DFT results

gas-phase ion-pair formation e⁻ + CuMe → Cu⁺ + CH3⁻ + e⁻ by B2GP-PLYP-D3(BJ)//ωB97X-D3(BJ) (remark: not checked against measurements) => thermodynamic threshold (T = 0 K) 10.26 eV
N(OH)⁺ + O + 2e⁻ channel in electron ionization of gaseous HONO, parent molecule: nitrous acid by B2GP-PLYP-D3(BJ)//ωB97X-D3(BJ) (remark: this method's mean absolute error is over its lab check's limit) => thermodynamic threshold (T = 0 K) 15.12 eV
gas-phase EI fragmentation pathway ZnCl(OH) + e⁻ → [ZnCl]⁺ + OH + 2e⁻ by PBE0-D3(BJ)//ωB97X-D3(BJ) (remark: not checked against measurements) => thermodynamic threshold (T = 0 K) 12.94 eV
the gas-phase ion-pair formation e⁻ + BN → N⁺ + B⁻ + e⁻, parent molecule: boron mononitride by PBE0-D3(BJ)//ωB97X-D3(BJ) (remark: not checked against measurements) => thermodynamic threshold (T = 0 K) 18.95 eV
gas-phase dissociative ionization e⁻ + Sn(iPr)(NMe2)3 → Sn(NMe2)3⁺ + iPr + 2 e⁻ by PBE0-D3(BJ)//ωB97X-D3(BJ) (remark: not checked against measurements) => thermodynamic threshold (T = 0 K) 8.49 eV
the gas-phase ion-pair formation e⁻ + dmap → (CH3)2NCH2C(O)CH3⁺ + H⁻ + e⁻, parent molecule: 1-dimethylamino-2-propoxyl radical by B2GP-PLYP-D3(BJ)//ωB97X-D3(BJ) (remark: not checked against measurements) => thermodynamic threshold (T = 0 K) 7.58 eV
gas-phase dissociative electron attachment e⁻ + dmamp → (CH3)2NCH2C(CH3)2 + O⁻, parent molecule: 1-dimethylamino-2-methyl-2-propoxyl radical by ωB97M-V//ωB97X-D3(BJ) (remark: not checked against measurements) => thermodynamic threshold (T = 0 K) 2.49 eV
dissociative electron ionisation of an isolated PO molecule into P⁺, neutral O and 2 outgoing electrons by CCSD(T)//ωB97X-D3(BJ) (remark: not checked against measurements) => thermodynamic threshold (T = 0 K) 16.48 eV
dissociative electron attachment to gas-phase AuCl(PF₃) yielding Au(PF₃)⁻ + Cl by r2SCAN-D4//ωB97X-D3(BJ) (remark: not checked against measurements) => thermodynamic threshold (T = 0 K) 2.45 eV
gas-phase dissociative electron attachment e⁻ + LaCl3(OMe2) → LaCl3⁻ + Me2O by ωB97M-V//ωB97X-D3(BJ) (remark: not checked against measurements) => thermodynamic threshold (T = 0 K) -0.14 eV
gas-phase dissociative ionization e⁻ + SnMe(NH2)2 → SnMe(NH2) + NH2⁺ + 2 e⁻ by r2SCAN-D4//ωB97X-D3(BJ) (remark: not checked against measurements) => thermodynamic threshold (T = 0 K) 12.72 eV
gas-phase dissociative electron attachment e⁻ + Mo(MeCp)2 → Mo(MeCp)⁻ + MeCp by ωB97M-V//ωB97X-D3(BJ) (remark: not checked against measurements) => thermodynamic threshold (T = 0 K) 4.56 eV
electron-induced fragmentation of a free HfCl₃(NSi₂H₆) molecule into HfCl₃ + NSi₂H₆⁺ + 2e⁻ with the ion in a rearranged structure by ωB97M-V//ωB97X-D3(BJ) (remark: not checked against measurements) => thermodynamic threshold (T = 0 K) 10.75 eV
gas-phase ion-pair formation e⁻ + SiH(NHtBu) → SiH⁻ + NHtBu⁺ (rearranged) + e⁻ by r2SCAN-D4//ωB97X-D3(BJ) (remark: not checked against measurements) => thermodynamic threshold (T = 0 K) 7.71 eV
SiH₂Cl⁺ + H + 2e⁻ channel in electron ionization of gaseous SiH₃Cl by ωB97M-V//ωB97X-D3(BJ) (remark: not checked against measurements) => thermodynamic threshold (T = 0 K) 11.66 eV
the gas-phase dissociative ionization e⁻ + VO2Cl → VO2⁺ + Cl + 2 e⁻ by B2GP-PLYP-D3(BJ)//ωB97X-D3(BJ) (remark: not checked against measurements) => thermodynamic threshold (T = 0 K) 12.60 eV